(101) surface of α-cristobalite SiO2 with a single-silanol density of 4.9 nm⁻², etch step (*O)Si(CH3)3 + H2O(g) → *OH + Si(CH3)3(OH)(g) (H2O breaking the last Si-O back bond), 1.63 nm² surface cell
functional: r2SCAN+rVV10
length of the new O-H bond in the product: 0.97 Å